We ran SG4 on As incorporated on the P sublattice in Ag3 O4 P1 (R3c, No. 161) (1 out of 8) (remark: doubtful: it includes the strain energy of another functional's geometry) and found that its substitution energy is 3.77 eV.
We ran r2SCAN+SOC on the (10-10) surface plane of Ga1 Pd2 Sc1 (P63/mmc, No. 194) (11.1-Å-thick slab) (remark: doubtful: it includes the strain energy of another functional's geometry) and found that its surface energy is 1.75 J/m2.
When a neutral I monovacancy in AgC4NH3I (P-1, No. 2) (60-atom simulation cell, with respect to the elemental phases) is calculated with MACE-MPA-0+D3(BJ) (machine-learned potential), the formation energy is 1.87 eV.
We ran DFT-PBEsol on the (001) surface of Mg5Pt2 (C2/c) (11.2 Å film) and found that its density of states within about 0.2 eV of the Fermi level is 0.409 states/eV per atom.
We ran DFT-PBEsol on Au substituting for Zn (site 2 of 6) in MgZn6Se5Te2 (R3m) (1 in 18) (remark: doubtful: the moment doesn't fit the electron count, so bands are partly filled on this k-mesh) and found that its net spin moment of the cell is 0.555 μB and its largest spin moment on one atom is 0.070 μB.
We ran TM on C5 Hf4 Ti4 (R3m, No. 160) and found that its density of states within about 0.4 eV of the Fermi level is 0.457 states/eV per atom.
We ran WC on As substituting for Se in Sr2Fe3O3Se2 (Pbam) (1 in 8) (remark: doubtful: it includes the strain energy of another functional's geometry) and found that its substitution energy is 1.21 eV.
When HfTiMo2N4 (C2/m) is calculated with HISS, the density of states within about 0.2 eV of the Fermi level is 0.298 states/eV per atom.
We ran PET-OMat-S (machine-learned potential) on the (11-20) surface of ZrTi3C2S2 (P3m1) (6.5 Å film) and found that its surface energy is 2.08 J/m2.
When ZnInPO (Pmc21) is calculated with DFT (r2SCAN), the volume is 17.8 Å³/atom.
When AlVO4 (Cmcm) is calculated with GAM, the transverse speed of sound in a polycrystal is 4.474 km/s and the elastic Debye temperature is 660.1 K.
When the (10-11) surface plane of Ca1 Ir2 O6 (P-31m, No. 162) (9.9-Å-thick slab) is calculated with DFT (r2SCAN) (remark: doubtful), the net magnetic moment is 0.15 μB/atom.
We ran DFT-PBEsol on the (010) surface plane of Ge1 Ni1 Zr1 (Pnma, No. 62) (5.8-Å-thick slab) and found that its density of states within about 0.2 eV of the Fermi level is 1.050 states/eV per atom.
When the (100) surface plane of Mo1 Ta4 (I4/m, No. 87) (18.2-Å-thick slab) is calculated with DFT-PBEsol, the work function is 4.08 eV.
We ran DFT (r2SCAN) on a neutral F vacancy (site 3 of 5) in BaAgF5 (P-1) (28-atom cell, from the pure elements) (remark: doubtful: a label or description may not fit the structure that was computed) and found that its formation energy is 1.81 eV.
When Au incorporated on the Ga sublattice in Al1 Cu1 Ga1 Hf1 (Pmmm, No. 47) (1 out of 8) is calculated with SevenNet-l3i5 (machine-learned potential), the substitution energy is 0.09 eV.